Compound  Space group  System  Functional  Remark  Result
t-phase ZrO2 (P42/nmc) doped with 12.5% Gd (cation-site basis) and 6.25% F (anion-site basis)  -  stress-free, one quasi-random Zr28Gd4O60F4 cell  HSE06 on r²SCAN+rVV10 geometries  not checked against measurements; 4f levels left out  offset of the highest occupied level from that of the polar Pca2_1 phase, aligned at the anions -0.09 eV; anion-aligned conduction band edge, with the polar Pca21 phase's conduction band edge as zero 0.12 eV
H-covered Ge(111) with one adatom bound to each topmost Ge  -  etch step (*Ge)SiHCl2 + H2O(g) → *GeH + SiHCl2(OH)(g) (H2O breaking the last Si-Ge back bond), 1.25 nm² cell  r²SCAN+rVV10  this method missed its lab check on barriers  barrier height ΔE‡ above the adsorbed pre-reaction complex 1.27 eV; TS energy relative to isolated reactants 1.06 eV; reverse barrier from the adsorbed products 1.91 eV; overall energy barrier (largest increase from any state to a subsequent one, including desorption) 1.27 eV
Mo3Si  Pm-3n  He at a vacancy trap on the Mo sublattice, He next to 2 Mo and 4 Si  r2SCAN meta-GGA  rough, from a coarse k-mesh  trace of the relaxation volume tensor -3.6 Å^3
F_i defect in amorphous In-Ga-Zn oxide, cation ratio In:Ga:Zn = 2:3:1  -  -  HISS  a learned potential made the glass; not checked against measurements; a lower hop is often missed; one hop doesn't show how mobile it is  σ(E_m,min) over sites, F single hop, q = -1 0.42 eV
amorphous sp²-bonded BN  -  reaction B-N + HBr → B-Br + H-N of one molecule with one B-N bond, at one 1.44 Å bond picked for a low transition state, with the attacked B bonded to 3 N, and the leaving N to 3 B at angles of 106° and 112° to the bond, in the product  r²SCAN+rVV10  the glass is a bond-switching model; the molecule falls apart with no barrier; the attacked bond doesn't fully break  Bader effective charge of the B being attacked 2.10 e; atoms-in-molecules (AIM) net charge of the leaving nitrogen -1.94 e; Bader effective charge of the Br atom originating from the molecule -0.61 e; Bader charge of the transferred hydrogen 0.45 e
AlP  F-43m  Zn_i at the Al-terminated core of the 30° Shockley partial, Burgers vector 1/6⟨112⟩, line along ⟨110⟩, glide plane (111), core structure: glide set, with its core atoms paired along the line, one defect per 15.5 Å of line  HSE06 on r²SCAN geometries  not checked against measurements; includes the potential of a charged line, which depends on the cell  core-site defect level (+2/+1) above bulk E_v 1.67 eV; core-site defect level (+1/0) above bulk E_v 1.83 eV
slab model of the orthorhombic Pca21 ZrO2 (001) surface (free-standing, 8 cation layers)  -  polar axis c, with 2 H2O taken up on each face per 27 Å² cell, faces named by its polarization as cut  r²SCAN+rVV10  not checked against measurements; the film left that phase as it relaxed, and what it became depends on the search  (d_7,8 − d_bulk)/d_bulk for cation planes numbered from the +P face 8.8 %
InGaZnO4  P2/m  Li_Zn-W_In associate, Ga and Zn ordered in rows, charge +1, spin 1/2, on the In site with 6 O at a mean 2.19 Å, about C1 symmetry, nucleus: W with 6 O at 1.85 to 2.08 Å, part of the defect and with the most spin  PBEsol on HSE06 geometries  sensitive to the k-mesh  site spin magnetisation (Voronoi-cell integration) 0.657 electrons
alpha-quartz SiO2  -  S_O-H_i associate, charge 0, spin 1/2, about C1 symmetry, nucleus: O with 2 Si at 1.61 Å, 2.45 Å from the atom with the most spin  r²SCAN on HSE06 geometries  this charge is never the stable one  electric quadrupole interaction constant eQV_zz/h of O-17 -5.38 MHz; site spin magnetisation (Voronoi-cell integration) 0.012 electrons
VC  Fm-3m  O at a vacancy trap on the V sublattice, O next to 5 V, host C displaced off the lattice sites, including the vacancy's formation, O taken from H2O with release of H2, removed V referred to the pure element  r2SCAN meta-GGA  not checked against measurements; run without spin, though r2SCAN would give the crystal moments  energy of solution ΔE_sol (ZPE not included) 3.55 eV; E_sol (with ZPE) 3.31 eV
W  -  vacancy-mediated Zr diffusion on the W sublattice, path: the lowest for long-range travel  RPBE  the same calculation in PBEsol missed its lab check  lowest principal value of the migration dipole tensor, P_saddle − ⟨P_ground⟩ with the ground state averaged over its orientations (positive when it dilates the lattice) -4.1 eV; intermediate principal value of the saddle-point elastic dipole tensor relative to the orientation-averaged ground state (positive = expansive) 3.1 eV; largest eigenvalue of ΔP_ij = P_ij(saddle) − ⟨P_ij(ground state)⟩ averaged over orientations (positive for lattice expansion) 5.1 eV
β-Ga2O3  -  S_O-V_Ga associate, on the Ga site with 4 O neighbours at a mean 1.84 Å and the O site with 3 Ga neighbours at a mean 1.87 Å, net spin 0 μB at charge +1 and 1 μB at charge 0  DD-r²SCAN  one charge is never the lowest (negative U); the same atoms are lower as another defect; a lower electronic state was found; it has rearranged away from the named sites; the host also self-traps holes; such values missed their lab check  full width at half maximum of the emission band at 0 K for hole capture at charge 0 0.56 eV
SiH3N(CH3)2* → N(CH3)2* + SiH3* on silicon-terminated tetragonal MoSi2(112) with 2.4 preadsorbed (CH3)3CN/nm²  -  1.65 nm² cell  r²SCAN+rVV10//rev-vdW-DF2  the same calculation in rev-vdW-DF2 missed its lab check on clean surfaces' barriers; DFT didn't follow the whole path; it binds differently on the clean surface; the clean surface's cell may differ in width  ΔE_a,app (covered − clean), with gas-phase reference states 1.62 eV
amorphous 2:1:3 indium-gallium-zinc oxide  -  In atom (with a share of the trapped electrons; neighbours O at 2.10, 2.17 and 2.28 Å; nearest metal Ga at 2.66 Å; 1.72 Å from the defect) at an O vacancy with one H 3.6 Å away (charge -1; as H on metal; the missing O was bonded to 1 In, 2 Ga and 1 Zn; the metals nearest to the vacant site are Ga at 1.3 Å, In at 1.7 Å, Zn at 2.7 Å, Ga at 3.1 Å and Zn at 3.3 Å)  r2SCAN meta-GGA  a learned potential made the glass; metals trap two of the electrons, and in HSE06 such forms are almost never as stable as charge +1  excess s-electron population in the atomic sphere over that of the same atom in the absence of the defect 0.15
clean Ir(111) single-crystal surface  -  ordered monolayer of the alcohol C8H18O (R-OH → RO* + ½ H2, R = octyl), 5.24 molecules per nm², 1 per cell  rev-vdW-DF2  this kind of calculation missed its lab check; such changes were mostly too negative  overlayer-induced change in work function ΔW -1.36 eV
formation of CrO(BCl2O)Cl3 from CrO2Cl2 and BCl3 via gas-phase addition  -  -  ωB97M-V//ωB97X-D3(BJ)  not checked against measurements; part of the path wasn't followed, so the barrier may be higher  TS enthalpy at 298 K relative to separated reactants (singlet pathway, step 2 of 2) 62.8 kJ mol⁻¹
uncovered (111) face of aluminum  -  O atom (in O3Ru; bonded to Ru) of reacted RuO4 (split into O3Ru (on Al) and O (on Al)), coverage 0.91 per nm²  PBEsol ΔSCF on r²SCAN+rVV10 geometries  not checked against measurements; other products may be lower  ΔBE(O 1s) vs. O bonded to Ru in RuO4(g) (adsorbate-free surface work function Φ added) -5.66 eV
In-Ga-O in the amorphous phase (In:Ga at. ratio 2:1)  -  Ga atom (with a share of the trapped electrons; neighbours O at 1.85, 1.85 and 1.88 Å; nearest metal In at 2.64 Å; 2.77 Å from the defect) at interstitial H (charge -1; as a hydroxyl; nearest metals In at 2.5 Å, In at 2.7 Å, In at 2.7 Å, In at 2.7 Å and In at 2.8 Å)  LAK on r²SCAN geometries  such values missed their lab check; a learned potential made the glass; metals trap two of the electrons, and in HSE06 such forms are almost never as stable as charge +1; includes a lasting rearrangement of the glass  ⁷¹Ga quadrupolar coupling constant C_Q 8.9 MHz; EFG asymmetry parameter η 0.64
hexagonal La2O3  -  point defect Sn_La, net spin 1 μB at charge 0 and 0 μB at charge -1  HSE06 hybrid DFT  one charge is never the lowest (negative U); such values missed their lab check  Franck–Condon relaxation energy in charge state 0 after a vertical transition from charge state -1 1.25 eV; Huang–Rhys S of the final charge state 0 after a vertical transition at the geometry of charge state -1 33; effective phonon energy ħΩ in charge state 0, along the 0/-1 configuration coordinate 34 meV; Franck–Condon relaxation energy in charge state -1 after a vertical transition from charge state 0 1.29 eV; Huang–Rhys S of the final charge state -1 after a vertical transition at the geometry of charge state 0 38; effective phonon energy ħΩ in charge state -1, along the 0/-1 configuration coordinate 29 meV
monoclinic HfO2  P21/c  Sc on Hf's site next to Ta on Hf's site, in its lowest form at each charge  HSEsol  the supercell may bias an open shell's anisotropy; not checked against measurements  slope of defect formation energy vs. (001) biaxial tensile strain, charge state -1, Fermi level at VBM 21 meV/%; slope of defect formation energy vs. tensile strain, uniaxial stress along [100], charge -1, Fermi level at the valence band edge -49 meV/%
NH2- and NH-terminated a-Si3N4 (rearranged structure)  -  one impact of a neutral 50 eV Ar atom, incident along the normal, on a line that passes 1.32 Å from N 3.1 Å below the top and 1.86 Å from N 2.8 Å below the top, slab at 0 K, depths below the host's highest atom, negative above it  r²SCAN molecular dynamics  one trajectory, not a mean; a learned potential made the glass  E_kin,slab(t = 0.8 fs) 0.00 eV; E_kin,slab(t = 5 fs) 0.00 eV; E_kin,slab(t = 9.2 fs) 0.00 eV; E_kin,slab(t = 13.4 fs) 0.01 eV; E_kin,slab(t = 17.6 fs) 0.19 eV; E_kin,slab(t = 22.9 fs) 3.42 eV
gaseous Co(CO)(NO)(py)  -  name: carbonyl(nitrosyl)(pyridine)cobalt  B2GP-PLYP-D3(BJ)//ωB97X-D3(BJ)  not checked against measurements  vertical IE 6.57 eV; adiabatic ionisation potential (AIP) 5.97 eV; VEA 0.15 eV; adiabatic electron affinity 0.54 eV; vertical detachment energy of the anion 0.71 eV
amorphous In-Zn oxide (In:Zn = 1:3)  -  metal with a share of the trapped electrons at an O vacancy (charge 0)  r2SCAN meta-GGA  such values missed their lab check; a learned potential made the glass; some sites may ionize in a larger cell; some sites aren't minima in HSE06; some sites include a lasting rearrangement of the glass  mean abs(C_Q) of ⁶⁷Zn for 16 sites with Zn as that atom 23.1 MHz; minimum absolute nuclear quadrupole coupling constant C_Q of zinc-67 among 16 sites where that atom is zinc 10.0 MHz; max abs(C_Q) of ⁶⁷Zn over 16 sites where the atom is Zn 45.5 MHz; 1σ scatter of absolute ⁶⁷Zn C_Q values over 16 sites occupied by Zn 13.2 MHz
surface reaction H2O_ads → OH_ads + H_ads on Ru(10-15) with 5.9 × 10¹⁴ cm⁻² of preadsorbed C2H5  -  1.35 nm² cell  harmonic transition-state theory on rev-vdW-DF2  this method missed its lab check on clean surfaces' barriers; the layer rearranges into a lower form than its reference; the layer has a lower arrangement that the search missed; the search may have missed a lower arrangement of the layer  common logarithm of the rate constant of the back reaction in s⁻¹ per site, at 300 °C and unit coverages 3.4